DFT results

Compound & System & Theory & Remark & Result \\
\hline
bond-breaking step Si2H6* → SiH3SiH2* + H* on fluorine-precovered iridium (211), 12.8 F nm⁻² & 1.09 nm² of surface per periodic cell & rev-vdW-DF2 & this method missed its lab check on clean surfaces' barriers; the layer rearranges into a higher form than its reference, and a lower one may exist; the barrier may be too low, as DFT didn't follow the whole path; an earlier saddle may be higher & energy of the activated complex relative to the reactant in the gas phase -0.85 eV \\
single Zn atom adsorbed at the B step edge (triangular microfacet) of Ag(111) & - & transition-state theory on PBEsol with r2SCAN+rVV10's prefactor & the same calculation in r2SCAN+rVV10 missed its lab check on barriers & k_hop,down per path (T = 25 °C) 1.1e+09 s⁻¹; k_hop,down per path (T = 100 °C) 5.1e+09 s⁻¹; k_hop,down per path (T = 250 °C) 2.8e+10 s⁻¹; k_hop,down per path (T = 400 °C) 7.4e+10 s⁻¹ \\